m-HfO2, (C(O)–La(Hf)) defect complex, charge +3, at a 3-fold site of O, C1 symmetry, local vibrational mode: the highest of 3, mainly a stretch of O-C by RPBE at r²SCAN's lattice (remark: its lab check passed, but had no case like this) -> vibrational frequency in the harmonic approximation 1296 1/cm
a free-standing (101) film of 6 cation layers cut from anatase (I41/amd) TiO2, 2×1 cell, bare, doped with 1 Ca for Ti and 1 O vacancy per 39 Å² cell, dopants in the middle layers by r²SCAN on r²SCAN+rVV10 geometries (remark: not checked against measurements) -> solution energy (taking up rock-salt CaO and giving off rutile TiO2) 1.402 eV per Ca, magnitude of the dopant-induced change in the vacuum potential step across the slab 0.06 eV
β-Si3N4(10-10) with 4.5 NH2 and 4.5 NH per nm², after replacing 1.5 NH2 per nm² by Br, reaction NH2(surface) + 1/2 Br2(g) → Br(surface) + 1/2 N2(g) + H2(g), 1.32 nm² cell by HSE06//r²SCAN+rVV10 (remark: not checked against measurements) -> mean ΔE_rxn from zero up to this coverage 0.42 eV
otherwise bare NiSi(010) slab (Pnma, with b the smallest lattice parameter) carrying 14.2 N adatoms per nm², 1.13 nm² cell by r²SCAN+rVV10 (remark: a rebuilt layer, which a real surface needn't reach; the starting surface has a lower form) -> WF 5.07 eV, work-function difference, modified minus unmodified surface 0.29 eV
amorphous Ga-Zn oxide (Ga:Zn = 2:1), O atom (neighbours Ga at 1.92 Å (which has 4 O), Ga at 1.98 Å (3 O), Ga at 2.03 Å (5 O), Zn at 2.18 Å (4 O); 2.8 Å from the defect) at interstitial H (charge -1; as H on metal; nearest metals Ga at 1.5 Å, Ga at 3.3 Å, Zn at 3.3 Å, Ga at 3.3 Å and Ga at 3.4 Å) by LAK on r²SCAN geometries (remark: such values missed their lab check; a learned potential made the glass; usually not the lowest form at this charge; includes a lasting rearrangement of the glass; the sign means little, as η is near 1) -> ¹⁷O quadrupole coupling C_Q (eQV_zz/h) 2.23 MHz, quadrupolar asymmetry 0.91
pristine monoclinic ZrO2(-111), Cl atom (bonded to Ta, and to Zr of the surface; one of 2 alike) of intact adsorbed TaCl5, coverage 0.75 per nm² by r²SCAN ΔSCF on r²SCAN+rVV10 geometries (remark: not checked against measurements) -> Cl 2p3/2 CLS relative to gas-phase TaCl5 (Cl bonded to Ta, averaged over 5 atoms) -2.11 eV, initial-state term of the Cl 2p3/2 core-level binding-energy shift relative to Cl with an Ta neighbour in gaseous TaCl5, averaged over 5 such atoms -0.99 eV, screening contribution to the Cl 2p3/2 CLS with respect to Cl bonded to Ta in TaCl5(g), averaged over 5 such reference atoms -1.12 eV
InF3 (01-12), ligand transfer F* + CCl4 → Cl* + CFCl3, which hands Cl to a top In atom (originally bonded to 6 F), 1.17 nm² cell by HSE06-D3(BJ)//r²SCAN+rVV10 (remark: not checked against measurements) -> energy of adsorption before the reaction step (negative if bound) -0.40 eV, reaction energy from the separated reactants to the separated products -0.63 eV, reaction energy from the separated reactants to the adsorbed products, before desorption -0.55 eV
AlP:Se (F-43m, N_Se = 7.6×10²⁰ cm⁻³, 3.12% of P sites), periodic array of neutral dopants, at the undoped r2SCAN lattice, no spin-orbit coupling by HSE06 on r²SCAN geometries (remark: not checked against measurements) -> carrier group velocity at the Fermi surface divided by that of the pristine host band, corrected for the array's zone folding 1.03, Bloch spectral weight of the unfolded band at the Fermi level EF 90 %, Se character of the band at the Fermi surface 3.0 %, projected weight of the undoped band on the atom to be replaced, at the Fermi surface 1.4 %
W2N (space group I41/amd), free-standing 0.43 nm thick (100) film, 2 atomic layers, 300 K, current along [001] by PBEsol + non-self-consistent spin-orbit coupling on rescaled r²SCAN geometries (remark: not checked against measurements) -> width-normalised ballistic conductance for a chemical potential shift of -0.2 eV 4.41 G₀/nm, width-normalised ballistic conductance for a chemical potential shift of -0.1 eV 3.60 G₀/nm, width-normalised ballistic conductance for a chemical potential shift of +0.1 eV 3.47 G₀/nm, width-normalised ballistic conductance for a chemical potential shift of +0.2 eV 3.05 G₀/nm
RhAl (space group Pm-3m), silicon diffusion via vacancies, on Al's site, paired with a vacancy of Al by PBEsol on r²SCAN geometries (remark: the same calculation in r2SCAN missed its lab check) -> extrinsic diffusion activation energy (fixed vacancy concentration) 1.94 eV
a-Si2N2O slab carrying 1.7 NH2, 3.4 OH and 3.4 NH per nm² of surface, etch step (*NH)2(*O)Si(OH) + HF(g) → (*NH)2SiF(OH) + *OH (HF breaking the Si-O back bond, with a neighbouring group of the surface as the proton's relay), at the Si that starts bonded to O at 1.62, O at 1.66, N at 1.70 and N at 1.73 Å, whose 1.66 Å bond breaks, 1.18 nm² cell by HSE06-D3(BJ)//r²SCAN+rVV10 (remark: r2SCAN+rVV10 missed its lab check on barriers; a higher saddle may lie on the way; its edge-sharing tetrahedra may be unusually reactive; one patch of a glass that a learned potential made; one site of one small amorphous model; the saddle covers only a later part of the step; the surface is metastable, as it has a lower form) -> Ea (from the adsorbed state) 2.75 eV
gas-phase dissociation BMe3(SMe2) → BMe2(SMe2) + CH3 by ωB97M-V//ωB97X-D3(BJ) (remark: not checked against measurements) -> energy required to break the bond at T = 0 K 3.83 eV
B diffusion along the Σ5 (001) twist grain boundary in bcc W by RPBE (remark: the same calculation in r2SCAN missed its lab check) -> activation energy for migration of interstitial B along [310] 2.01 eV, activation energy for migration of interstitial B along [-130] 1.99 eV
reaction Ni(dmap)2* → Ni(dmap)* + dmap* on Al/Ni-terminated NiAl(110) precovered with 1.8 CH3CH(CH2)CH3 per nm², 1.64 nm² cell, dmap: 1-dimethylamino-2-propoxide by harmonic transition-state theory on r²SCAN+rVV10//rev-vdW-DF2 (remark: the same calculation in rev-vdW-DF2 missed its lab check on clean surfaces' barriers; the path may rise further; any barrier to entering the layer is left out; only an estimate, as no saddle converged; may be too fast, as any rise to the separated fragments isn't counted; DFT didn't follow the whole path) -> decadic logarithm of the reactive sticking coefficient at 300 °C in the absence of blocking by the layer 0.0
amorphous InGaZnO4, O atom (bonded to 1 In, 2 Ga and 1 Zn; 2.40 Å from the defect) at an O vacancy holding one H (charge -1; as H on metal; the missing O was bonded to 2 Ga and 1 Zn; nearest metals Ga at 1.4 Å, Zn at 1.9 Å, Ga at 2.3 Å, Ga at 3.0 Å and Zn at 3.4 Å) by HSE06 on r²SCAN geometries (remark: such values missed their lab check; a learned potential made the glass; it may ionize in a larger cell; metals trap two of the electrons, and in HSE06 such forms are almost never as stable as charge +1; the sign means little, as η is near 1) -> ¹⁷O quadrupole coupling C_Q (eQV_zz/h) 2.75 MHz
one Ca atom on free-standing monolayer 1H-MoS2 with a 21.8° tilt boundary of pentagons and heptagons, with Mo-Mo bonds by r²SCAN+rVV10 (remark: not checked against measurements; the saddle is unconfirmed) -> through-sheet diffusion barrier from where the atom lands 5.38 eV